Relaxed structures from a DFT study of a C vacancy near the interface of SiO2 on 4H-SiC(1-100)

They can include metastable forms and reference structures, such as a clean host or a free molecule. Learned potentials proposed many of the starting structures, and made any amorphous part.

A periodic cell (C79H4O69Si112), relaxed in r2SCAN:
264
Lattice="12.3112 0 0 0 10.0772 0 -0.1149 0.7693 25.09" pbc="T T T"
Si 7.634 5.16 0.179
Si 4.543 5.269 0.168
C 7.774 7.064 0.207
C 1.504 7.176 0.234
C 4.622 7.183 0.15
H 3.053 10.019 0.173
Si 10.761 5.133 0.346
Si 1.492 5.285 0.31
C 10.755 7.026 0.369
C 6.089 4.566 1.049
Si 6.111 2.682 1.137
Si 3.042 2.772 1.112
C 9.164 4.531 1.125
Si 3.072 7.752 1.127
Si 6.177 7.762 1.056
Si -0.002 2.642 1.157
Si 9.197 2.687 1.227
C 0.002 4.527 1.172
C 3.048 4.666 1.179
Si 9.227 7.748 1.2
Si 12.294 7.75 1.181
C 3.059 9.619 1.197
C 6.182 9.645 1.161
C 9.206 9.643 1.182
C 12.248 9.629 1.193
Si 1.514 0.183 2.039
Si 4.608 0.192 2.022
C 1.545 2.076 2.023
C 4.565 2.091 2
Si 7.678 0.178 2.093
Si 10.737 0.175 2.097
C 7.645 2.075 2.069
C 10.758 2.07 2.071
Si 3.06 5.237 2.945
Si 6.125 5.204 2.874
Si 9.193 5.198 2.916
Si 12.296 5.188 2.947
C -0.012 7.089 2.941
C 3.069 7.125 2.916
C 6.163 7.103 2.854
C 9.221 7.095 2.95
Si 1.531 2.692 3.809
Si 4.585 2.695 3.796
Si 7.662 2.691 3.831
Si 10.757 2.688 3.833
C 1.525 4.582 3.839
C 4.6 4.586 3.805
C 7.657 4.579 3.804
C 10.741 4.576 3.817
Si 1.528 7.732 3.821
Si 4.618 7.738 3.783
Si 7.677 7.72 3.816
Si 10.761 7.717 3.838
C 1.516 9.62 3.818
C 4.61 9.626 3.804
C 7.68 9.608 3.85
C 10.75 9.606 3.855
Si -0.014 0.167 4.72
Si 3.063 0.168 4.697
Si 6.136 0.17 4.714
Si 9.216 0.164 4.736
C -0.009 2.065 4.702
C 3.058 2.064 4.697
C 6.121 2.065 4.696
C 9.213 2.062 4.71
Si 1.519 5.208 5.615
Si 4.603 5.209 5.586
Si 7.669 5.207 5.593
Si 10.747 5.205 5.6
C 1.525 7.102 5.605
C 4.612 7.106 5.572
C 7.678 7.099 5.596
C 10.758 7.097 5.611
Si -0.015 2.685 6.475
Si 3.058 2.686 6.469
Si 6.131 2.684 6.47
Si 9.219 2.683 6.483
C -0.031 4.575 6.499
C 3.065 4.577 6.494
C 6.131 4.572 6.477
C 9.215 4.574 6.489
Si -0.018 7.721 6.5
Si 3.072 7.722 6.479
Si 6.143 7.725 6.483
Si 9.219 7.722 6.498
C -0.013 9.609 6.496
C 3.061 9.61 6.478
C 6.14 9.613 6.488
C 9.223 9.609 6.506
C 4.587 2.058 7.344
C 7.676 2.058 7.347
C 1.519 2.057 7.362
C 10.77 2.062 7.363
Si 1.524 10.24 7.373
Si 4.597 10.239 7.366
Si 7.682 10.242 7.381
Si 10.765 10.239 7.391
Si 3.068 5.203 8.28
Si 6.136 5.2 8.253
Si 9.213 5.203 8.277
Si 12.269 5.202 8.286
C -0.024 7.093 8.286
C 3.074 7.096 8.267
C 6.149 7.094 8.257
C 9.222 7.095 8.277
Si 1.514 2.675 9.128
Si 4.601 2.685 9.105
Si 7.686 2.675 9.121
Si 10.757 2.686 9.137
C 1.503 4.562 9.147
C 7.669 4.569 9.124
Si 1.527 7.717 9.145
C 4.603 9.597 9.137
C 4.611 4.573 9.179
C 10.735 4.577 9.223
Si 4.625 7.71 9.157
Si 7.684 7.724 9.165
Si 10.746 7.709 9.194
C 1.521 9.606 9.161
C 7.69 9.608 9.153
C 10.771 9.597 9.172
C 6.118 2.056 9.943
C 3.054 2.035 9.994
C 9.247 2.046 9.966
Si 3.075 10.212 10.025
Si 6.144 10.252 10.014
C -0.012 2.061 10.053
Si -0.016 10.23 10.065
Si 9.231 10.244 10.051
Si 1.498 5.202 10.907
Si 7.652 5.201 10.89
C 1.532 7.096 10.92
C 7.685 7.102 10.944
Si 4.66 5.18 10.996
C 4.648 7.085 10.953
C 10.739 7.094 11.017
Si 10.708 5.196 11.058
Si 6.195 2.625 11.715
Si 3.082 2.676 11.714
Si 9.188 2.602 11.762
Si -0.049 2.695 11.808
C 3.015 4.53 11.769
C 9.108 4.486 11.837
Si 0 7.713 11.822
Si 3.098 7.677 11.794
Si 6.174 7.784 11.838
C 3.075 9.582 11.838
C 6.135 9.639 11.766
C 9.258 9.62 11.829
C 6.207 4.527 11.882
C -0.006 4.566 11.928
Si 9.186 7.764 11.884
C 0.005 9.603 11.895
O 1.542 1.948 12.406
C 7.686 1.99 12.465
C 4.552 2.067 12.612
Si 7.684 10.324 12.643
C 10.792 2.027 12.678
Si 1.563 10.231 12.672
Si 4.635 10.256 12.693
Si 10.753 10.239 12.781
O 8.662 4.697 13.241
O 3.182 6.889 13.243
O 0.04 7.019 13.315
Si 3.004 5.281 13.458
O 8.96 7.45 13.502
O 6.355 7.496 13.46
Si 7.058 4.424 13.637
Si 0.124 5.415 13.627
H 10.693 2.455 13.685
H 4.65 9.803 14.098
Si 4.761 2.954 14.197
O 1.592 5.033 14.217
O 7.654 9.659 14.151
O 4.171 4.509 14.251
Si 7.657 8.039 14.333
O 1.678 10.026 14.262
O 6.346 3.142 14.425
O 10.794 9.796 14.356
O 11.373 5.059 14.781
O 6.856 5.433 14.91
O 4.003 2.226 15.418
O 2.834 7.976 15.647
Si 1.751 9.184 15.664
O 7.678 7.84 15.948
O 0.262 8.6 15.92
Si 11.178 9.441 15.89
Si 6.09 5.358 16.348
Si 11.204 4.714 16.355
O 5.079 6.635 16.378
O 10.912 3.127 16.476
O 9.989 8.687 16.643
O 11.501 0.671 16.764
Si 4.041 3.033 16.838
O 5.319 4.001 16.816
Si 4.002 7.75 16.768
O 2.218 10.236 16.808
O 2.801 4.052 17.004
O 9.933 5.48 16.961
O 4.613 9.256 17.066
O 0.272 5.021 17.191
Si 8.52 8.385 17.25
O 7.246 5.36 17.449
Si 11.644 2.079 17.466
O 0.874 2.52 17.673
Si 3.557 10.337 17.736
Si 1.42 4.041 17.818
O 4.059 1.796 17.9
Si 8.713 5.582 18.028
O 7.787 9.68 17.956
O 3.238 7.31 18.136
O 8.684 7.191 18.375
O 11.015 2.148 18.942
O 8.905 4.397 19.141
O 3.228 9.749 19.216
O 1.775 4.396 19.351
Si 3.335 8.148 19.523
Si 8.017 10.243 19.494
O 9.59 9.838 19.63
O 7.882 1.825 19.769
O 4.806 7.842 20.116
Si 8.552 3.284 20.306
O 11.692 8.21 20.34
O 2.076 7.706 20.414
Si 11.269 2.196 20.543
O 7.012 9.353 20.463
Si 10.668 9.416 20.753
Si 1.199 4.385 20.862
O 0.185 3.133 21.006
O 0.408 5.794 21.048
Si 0.622 7.402 21.046
Si 6.105 8.1 21.044
O 11.53 0.684 21.071
O 9.891 2.828 21.105
O 6.925 6.703 21.211
O 7.761 4.21 21.416
O 2.437 4.167 21.922
O 9.673 9 21.95
Si 7.787 5.675 22.143
O 9.232 6.445 22.331
O 5.494 8.347 22.515
O 0.632 7.924 22.562
Si 9.378 7.902 23.064
O 2.949 8.964 23.114
Si 2.748 4.508 23.476
Si 1.42 8.796 23.647
Si 4.486 8.925 23.613
O 4.101 5.416 23.744
O 7.306 5.487 23.697
O 0.788 10.311 23.691
O 4.974 10.491 23.742
O 7.657 0.89 23.859
O 10.505 0.861 23.893
O 1.463 5.418 23.898
O 8.005 8.246 23.908
H 10.699 5.487 24.024
O 10.66 8.119 24.041
Si 11.994 1.033 24.567
Si 6.184 1.109 24.556
Si 9.08 1.195 24.603
O 2.867 3.258 24.551
O 5.973 2.719 24.746
O -0.085 2.652 24.765
O 9.089 2.817 24.815

A periodic cell (C79H4O69Si112), relaxed in r2SCAN:
264
Lattice="12.3112 0 0 0 10.0772 0 -0.1149 0.7693 25.09" pbc="T T T"
Si 7.626 5.161 0.187
Si 4.533 5.272 0.174
C 7.764 7.066 0.21
C 1.494 7.179 0.238
C 4.611 7.187 0.152
H 3.04 10.027 0.179
Si 1.483 5.288 0.316
Si 10.753 5.138 0.354
C 10.746 7.03 0.374
Si 6.099 2.687 1.144
Si 3.031 2.778 1.127
C 9.156 4.536 1.133
C 6.079 4.571 1.056
Si 3.061 7.758 1.13
Si 6.166 7.767 1.059
Si 12.3 2.647 1.166
Si 9.188 2.692 1.236
C -0.006 4.532 1.179
C 3.039 4.672 1.187
Si 9.217 7.753 1.204
Si 12.286 7.756 1.186
C 3.048 9.626 1.202
C 9.196 9.649 1.187
C 12.239 9.634 1.199
C 6.17 9.65 1.165
Si 1.504 0.19 2.048
Si 4.596 0.199 2.029
C 1.534 2.083 2.038
C 4.554 2.098 2.012
Si 7.666 0.184 2.097
Si 10.728 0.181 2.103
C 7.633 2.081 2.077
C 10.749 2.076 2.079
Si 6.114 5.212 2.88
Si 9.185 5.206 2.922
C 3.059 7.134 2.921
C 6.151 7.112 2.858
C 12.291 7.097 2.947
Si 3.051 5.246 2.952
Si 12.289 5.196 2.954
C 9.211 7.103 2.955
Si 1.52 2.701 3.825
Si 4.573 2.706 3.808
Si 7.65 2.7 3.838
Si 10.748 2.697 3.841
C 1.518 4.591 3.847
C 4.59 4.596 3.812
C 7.647 4.588 3.808
C 10.734 4.585 3.821
Si 1.519 7.742 3.829
Si 4.607 7.748 3.789
Si 7.666 7.73 3.819
Si 10.753 7.726 3.843
C 1.505 9.63 3.828
C 4.597 9.636 3.811
C 7.667 9.618 3.854
C 10.741 9.615 3.86
Si 3.051 0.18 4.709
Si 6.122 0.182 4.72
Si 9.204 0.174 4.737
Si 12.286 0.177 4.73
C -0.021 2.075 4.721
C 3.049 2.077 4.715
C 6.108 2.077 4.711
C 9.201 2.072 4.714
Si 1.513 5.22 5.623
Si 4.593 5.223 5.591
Si 7.662 5.219 5.593
Si 10.745 5.216 5.602
C 1.518 7.115 5.614
C 4.601 7.119 5.579
C 7.667 7.112 5.598
C 10.752 7.108 5.616
Si -0.026 2.696 6.498
Si 3.044 2.703 6.491
Si 6.116 2.7 6.486
Si 9.21 2.696 6.483
C 3.059 4.593 6.506
C 6.123 4.588 6.477
C 9.21 4.586 6.483
C 12.278 4.586 6.505
Si -0.025 7.733 6.511
Si 3.063 7.737 6.492
Si 6.132 7.742 6.485
Si 9.21 7.733 6.496
C -0.026 9.622 6.506
C 3.049 9.626 6.49
C 6.124 9.631 6.494
C 9.209 9.62 6.504
C 1.511 2.073 7.386
C 4.572 2.081 7.381
C 7.668 2.072 7.351
C 10.744 2.072 7.381
Si 10.747 10.25 7.394
Si 1.51 10.255 7.391
Si 4.582 10.261 7.379
Si 7.67 10.256 7.375
Si 6.131 5.222 8.246
Si -0.034 5.212 8.29
Si 3.065 5.22 8.295
Si 9.221 5.216 8.265
C -0.027 7.106 8.296
C 3.07 7.114 8.281
C 6.142 7.117 8.26
C 9.215 7.106 8.272
Si 7.677 2.7 9.113
C 7.671 4.588 9.1
C 7.676 9.624 9.147
Si 1.489 2.69 9.165
Si 4.58 2.714 9.151
Si 10.746 2.692 9.164
C 1.505 4.58 9.165
C 4.622 4.602 9.19
C 10.743 4.583 9.208
Si 1.523 7.734 9.167
Si 4.619 7.744 9.163
Si 7.681 7.741 9.157
Si 10.736 7.718 9.193
C 1.507 9.621 9.172
C 4.582 9.631 9.15
C 10.744 9.605 9.169
C -0.043 2.052 10.046
C 6.133 2.069 9.954
C 9.202 2.062 10.019
Si 6.132 10.263 10.005
Si 9.213 10.255 10.045
C 3.017 2.073 10.074
Si -0.044 10.232 10.068
Si 3.044 10.25 10.057
Si 7.689 5.233 10.846
Si 1.524 5.217 10.934
C 1.532 7.12 10.946
C 7.692 7.125 10.941
Si 10.771 5.199 11.028
Si 4.683 5.25 10.994
C 10.73 7.101 11.007
C 4.66 7.152 10.96
Si 6.182 2.689 11.688
Si 9.258 2.668 11.792
Si 3.131 2.767 11.818
C 9.165 4.542 11.775
C 3.091 4.635 11.758
Si -0.02 7.723 11.826
Si 3.09 7.744 11.817
Si 6.186 7.807 11.842
C 6.142 9.674 11.773
C 9.207 9.662 11.828
Si 0.039 2.561 11.876
C 0.03 4.54 11.939
C 6.26 4.564 11.859
Si 9.186 7.786 11.881
C 12.246 9.575 11.878
C 3.029 9.655 11.852
C 4.715 2.111 12.587
C 7.68 2.113 12.637
C 10.758 2.031 12.703
Si 4.615 10.308 12.667
Si 7.658 10.323 12.676
Si 1.433 10.382 12.658
Si 10.729 10.244 12.785
O 8.756 4.94 13.146
O -0.027 7.024 13.312
O 3.265 6.958 13.264
O 2.451 2.56 13.402
Si 7.211 4.458 13.53
Si 3.031 5.357 13.471
O 6.389 7.495 13.471
O 8.979 7.551 13.518
Si 0.132 5.423 13.62
H 10.733 2.443 13.72
O 7.362 2.841 13.884
Si 3.952 2.813 14.083
H 4.631 9.854 14.074
O 1.614 5.177 14.229
O 7.619 9.718 14.194
O 1.614 9.968 14.233
O 4.105 4.448 14.315
Si 7.664 8.088 14.344
O 10.769 9.798 14.362
O 11.402 5.033 14.79
O 6.729 5.14 14.883
O 4.087 2.097 15.493
Si 1.734 9.137 15.626
O 2.797 7.899 15.659
O 7.657 7.813 15.939
O 0.242 8.563 15.926
Si 11.169 9.414 15.887
Si 11.264 4.679 16.361
Si 6.067 5.227 16.357
O 5.041 6.493 16.356
O 10.954 3.095 16.474
O 9.966 8.659 16.625
O 11.49 0.628 16.787
Si 3.973 7.63 16.759
O 2.246 10.182 16.767
Si 4.118 2.905 16.904
O 5.409 3.846 16.886
O 10.006 5.448 17.004
O 2.879 3.93 17.064
O 4.612 9.123 17.067
O 0.351 4.959 17.175
Si 8.508 8.353 17.251
O 7.299 5.335 17.359
Si 11.661 2.04 17.474
O 0.897 2.455 17.698
Si 3.564 10.221 17.723
Si 1.469 3.967 17.836
O 4.122 1.657 17.944
Si 8.737 5.544 18.012
O 7.773 9.646 17.955
O 3.238 7.18 18.141
O 8.677 7.152 18.363
O 11.015 2.132 18.944
O 8.876 4.362 19.135
O 3.19 9.635 19.19
O 1.784 4.351 19.372
Si 3.324 8.044 19.516
Si 8.007 10.21 19.494
O 9.58 9.8 19.624
O 7.875 1.792 19.777
O 4.801 7.774 20.113
Si 8.544 3.254 20.311
O 11.684 8.171 20.344
O 2.071 7.615 20.42
Si 11.265 2.167 20.544
O 6.996 9.318 20.458
Si 10.661 9.383 20.748
Si 1.192 4.349 20.876
O 0.185 3.093 21.019
Si 6.091 8.066 21.045
O 11.522 0.65 21.062
O 9.888 2.802 21.103
O 0.383 5.75 21.065
Si 0.609 7.357 21.055
O 6.92 6.677 21.225
O 7.765 4.187 21.426
O 2.429 4.147 21.94
O 9.663 8.982 21.947
Si 7.786 5.653 22.154
O 9.228 6.43 22.343
O 5.472 8.336 22.508
O 0.628 7.908 22.562
Si 9.367 7.892 23.069
O 2.936 8.967 23.116
Si 2.74 4.503 23.49
Si 1.407 8.792 23.646
Si 4.474 8.923 23.611
O 7.303 5.473 23.709
O 0.77 10.305 23.69
O 4.971 10.487 23.739
O 4.092 5.413 23.753
O 7.648 0.896 23.865
O 10.495 0.867 23.897
O 1.456 5.418 23.906
O 7.992 8.242 23.908
H 10.694 5.489 24.034
O 10.649 8.119 24.045
Si 11.984 1.035 24.571
Si 6.172 1.112 24.561
Si 9.071 1.201 24.609
O 2.858 3.257 24.568
O -0.09 2.654 24.773
O 5.958 2.722 24.753
O 9.079 2.823 24.823

A periodic cell (C79H4O69Si112, charge -1, net moment 1 μB), relaxed in r2SCAN:
264
Lattice="12.3112 0 0 0 10.0772 0 -0.1149 0.7693 25.09" pbc="T T T"
C 4.624 7.182 0.149
Si 7.637 5.16 0.186
Si 4.545 5.265 0.168
C 7.775 7.062 0.207
C 1.506 7.176 0.234
H 3.054 10.022 0.173
Si 10.762 5.13 0.346
Si 1.493 5.285 0.317
C 10.757 7.025 0.367
C 6.09 4.564 1.042
Si 6.112 2.683 1.137
Si 3.043 2.773 1.113
C 9.167 4.53 1.122
Si 3.074 7.752 1.131
Si 6.18 7.761 1.059
Si -0.003 2.643 1.16
Si 9.2 2.688 1.228
C 0.003 4.526 1.168
C 3.052 4.665 1.175
Si 9.229 7.746 1.201
Si 12.295 7.75 1.184
C 3.06 9.62 1.196
C 6.184 9.645 1.161
C 9.207 9.642 1.181
C 12.249 9.629 1.193
Si 1.516 0.185 2.042
Si 4.608 0.193 2.025
C 1.546 2.077 2.023
C 4.566 2.091 1.998
Si 7.679 0.179 2.096
Si 10.738 0.176 2.101
C 7.647 2.076 2.07
C 10.758 2.07 2.071
Si -0.011 5.189 2.946
Si 3.061 5.239 2.944
Si 6.131 5.205 2.87
Si 9.191 5.2 2.914
C -0.011 7.09 2.939
C 3.071 7.125 2.913
C 6.164 7.104 2.852
C 9.223 7.096 2.947
Si 1.53 2.697 3.817
Si 4.586 2.697 3.798
Si 7.662 2.695 3.838
Si 10.757 2.69 3.836
C 1.528 4.584 3.833
C 4.603 4.588 3.802
C 7.658 4.581 3.8
C 10.742 4.578 3.815
Si 1.529 7.731 3.822
Si 4.619 7.738 3.783
Si 7.678 7.719 3.815
Si 10.762 7.717 3.838
C 1.516 9.62 3.817
C 4.61 9.626 3.803
C 7.681 9.608 3.849
C 10.751 9.606 3.854
Si -0.014 0.17 4.72
Si 3.064 0.171 4.697
Si 6.136 0.172 4.714
Si 9.217 0.167 4.736
C -0.011 2.065 4.7
C 3.06 2.064 4.694
C 6.12 2.064 4.693
C 9.213 2.062 4.708
Si 1.521 5.196 5.614
Si 4.602 5.21 5.59
Si 7.671 5.197 5.592
Si 10.748 5.206 5.607
C 1.525 7.098 5.602
C 4.612 7.106 5.569
C 7.678 7.096 5.592
C 10.758 7.097 5.608
Si -0.01 2.691 6.472
Si 3.051 2.692 6.467
Si 6.133 2.687 6.467
Si 9.215 2.688 6.481
C -0.029 4.576 6.498
C 3.068 4.578 6.492
C 6.131 4.573 6.475
C 9.216 4.575 6.488
Si -0.018 7.72 6.498
Si 3.072 7.722 6.477
Si 6.143 7.725 6.48
Si 9.219 7.721 6.496
C -0.013 9.609 6.494
C 3.061 9.611 6.476
C 6.14 9.613 6.486
C 9.223 9.61 6.505
C 4.586 2.062 7.341
C 7.675 2.058 7.347
C 1.518 2.058 7.362
C 10.77 2.066 7.362
Si 1.523 10.242 7.372
Si 4.597 10.243 7.363
Si 7.682 10.243 7.379
Si 10.765 10.243 7.389
Si 6.131 5.202 8.25
Si 3.073 5.203 8.273
Si 9.22 5.204 8.272
Si 12.263 5.206 8.281
C -0.025 7.095 8.283
C 3.072 7.097 8.263
C 6.149 7.095 8.253
C 9.22 7.096 8.274
Si 1.513 2.676 9.127
Si 4.596 2.689 9.107
Si 7.685 2.677 9.117
Si 10.756 2.691 9.141
C 1.502 4.564 9.144
C 7.669 4.571 9.122
Si 1.526 7.717 9.139
C 4.602 9.597 9.134
C 4.611 4.574 9.179
C 10.735 4.578 9.224
Si 4.624 7.71 9.151
Si 7.682 7.723 9.159
Si 10.745 7.71 9.187
C 1.52 9.605 9.158
C 7.689 9.607 9.152
C 10.77 9.599 9.169
C 6.117 2.056 9.94
C 3.05 2.034 9.987
C 9.243 2.046 9.966
C -0.014 2.062 10.048
Si 3.072 10.215 10.019
Si 9.23 10.247 10.046
Si 6.144 10.253 10.009
Si -0.015 10.235 10.06
Si 1.494 5.202 10.904
Si 7.65 5.2 10.888
C 1.53 7.097 10.915
C 4.648 7.084 10.949
C 7.683 7.103 10.942
Si 4.656 5.172 10.992
C 10.736 7.094 11.012
Si 10.71 5.189 11.055
Si 6.189 2.626 11.708
Si 3.084 2.682 11.7
Si 9.187 2.605 11.759
Si 12.251 2.705 11.795
C 3.014 4.535 11.766
C 9.107 4.489 11.84
Si -0.002 7.714 11.814
Si 3.096 7.676 11.787
Si 6.171 7.784 11.831
C 3.074 9.582 11.835
C 6.135 9.641 11.765
C 9.254 9.622 11.827
C 6.206 4.527 11.885
C -0.006 4.572 11.928
Si 9.186 7.765 11.877
C 0.003 9.603 11.892
O 1.542 1.941 12.408
C 7.682 2 12.471
C 4.55 2.066 12.609
Si 7.682 10.331 12.64
C 10.787 2.028 12.677
Si 1.562 10.239 12.663
Si 4.632 10.256 12.687
Si 10.752 10.241 12.772
O 8.661 4.696 13.249
O 3.179 6.891 13.241
O 0.038 7.024 13.313
Si 2.998 5.282 13.45
O 6.353 7.498 13.458
O 8.96 7.453 13.5
Si 7.058 4.408 13.632
Si 0.128 5.419 13.616
H 10.691 2.452 13.684
H 4.647 9.8 14.093
Si 4.752 2.954 14.188
O 1.591 5.039 14.225
O 7.653 9.663 14.151
O 4.162 4.508 14.253
Si 7.656 8.043 14.323
O 1.676 10.02 14.257
O 6.334 3.139 14.437
O 10.793 9.8 14.354
O 11.377 5.066 14.78
O 6.854 5.425 14.907
O 3.994 2.228 15.415
O 2.829 7.971 15.648
Si 1.748 9.182 15.654
O 7.677 7.841 15.942
O 0.259 8.6 15.922
Si 11.177 9.442 15.882
Si 11.204 4.715 16.346
Si 6.086 5.353 16.339
O 5.077 6.632 16.375
O 10.913 3.127 16.471
O 9.99 8.688 16.642
O 11.499 0.669 16.766
Si 4.036 3.034 16.831
O 5.315 4.001 16.824
Si 4 7.747 16.762
O 2.215 10.232 16.803
O 2.798 4.053 17.006
O 9.928 5.474 16.955
O 4.612 9.254 17.062
O 0.265 5.019 17.197
Si 8.519 8.384 17.242
O 7.238 5.365 17.448
Si 11.643 2.079 17.462
O 0.874 2.518 17.673
Si 3.554 10.335 17.728
Si 1.417 4.041 17.819
O 4.054 1.795 17.895
Si 8.708 5.581 18.02
O 7.788 9.679 17.954
O 3.239 7.308 18.133
O 8.685 7.191 18.368
O 11.014 2.152 18.939
O 8.901 4.394 19.133
O 3.227 9.749 19.21
O 1.773 4.394 19.352
Si 3.337 8.149 19.519
Si 8.018 10.241 19.492
O 9.592 9.84 19.629
O 7.881 1.824 19.766
O 4.809 7.845 20.108
Si 8.549 3.285 20.303
O 11.696 8.213 20.337
O 2.078 7.706 20.409
Si 11.267 2.2 20.54
O 7.013 9.352 20.462
Si 10.669 9.417 20.754
Si 1.199 4.388 20.864
O 0.181 3.138 21.004
O 0.408 5.798 21.045
Si 0.624 7.406 21.047
Si 6.104 8.099 21.045
O 11.531 0.687 21.066
O 9.889 2.83 21.099
O 6.922 6.701 21.207
O 7.76 4.213 21.41
O 2.435 4.17 21.922
O 9.675 8.999 21.947
Si 7.786 5.678 22.145
O 9.232 6.449 22.318
O 5.487 8.347 22.51
O 0.637 7.93 22.559
Si 9.379 7.902 23.065
O 2.95 8.968 23.114
Si 2.748 4.514 23.48
Si 4.487 8.925 23.618
O 4.101 5.421 23.736
O 7.31 5.489 23.695
Si 1.422 8.798 23.653
O 0.786 10.311 23.688
O 4.981 10.489 23.738
O 7.66 0.889 23.857
O 10.506 0.861 23.891
O 1.463 5.426 23.896
O 8.003 8.244 23.9
H 10.7 5.497 24.02
O 10.661 8.118 24.037
O 2.866 3.26 24.547
Si 11.993 1.033 24.571
Si 6.187 1.108 24.561
Si 9.082 1.195 24.607
O 5.976 2.718 24.744
O -0.083 2.652 24.763
O 9.09 2.817 24.814
